Formula	Space group	Method	Remark	Result
hexagonal Co2Li9Sr	P6/mmm, #191	MACE-MPA-0 (machine-learned potential)	-	B_0 13 GPa
orthorhombic Hg3Mg2Se5	Imm2, #44	SevenNet-l3i5 (machine-learned potential)	without LO-TO splitting	maximum zone-center phonon frequency (no LO-TO splitting) 262 cm⁻¹